First-principles data

With SOGGA, we obtain for the (0 1 0) surface plane of AlNbO4 (C2/c) (10.1-Å-thick slab) an ionization energy of 6.90 eV.